DFT results

According to RPBE//rev-vdW-DF2, the reaction Rh(acac)(cod)* → Rh(acac)* + cod* on Rh(111) precovered with 1.3 acac per nm² (1.57 nm² cell, acac: acetylacetonate, cod: 1,5-cyclooctadiene) (remark: the reactant is unbound in this method, so this means little) has an activation energy from the adsorbed reactant of 2.24 eV.
According to rev-vdW-DF2, the reaction chd* → cyclo[CH$_{2}$CHCHCHCHCH]* + H* on Ru(0001) precovered with 5.9 Cl per nm² (1.02 nm² cell, chd: 1,3-cyclohexadiene) (remark: this method missed its lab check on clean surfaces' barriers) has an activation energy from the adsorbed reactant of 0.18 eV, a reverse activation energy relative to the separately adsorbed products of 0.56 eV and a change in transition-state energy from the clean surface, with both energies relative to the gas of 1.47 eV.
According to r²SCAN+rVV10//rev-vdW-DF2, the reaction Al(Me-amd)(CH3)2* → Al(Me-amd)(CH3)* + CH3* on Al-terminated NiAl(100) (Me-amd: N,N'-dimethylacetamidinate) (remark: the same calculation in rev-vdW-DF2 missed its lab check; close to its periodic image, so may depend on the cell's size) has an activation energy from the adsorbed reactant of 0.56 eV and an apparent activation energy relative to the gas-phase reactant of -2.78 eV.
According to rev-vdW-DF2, the reaction CH3NC* → CH2NC* + H* on Al/Ru-terminated RuAl(110) (remark: this method missed its lab check) has an activation energy from the adsorbed reactant of 0.94 eV.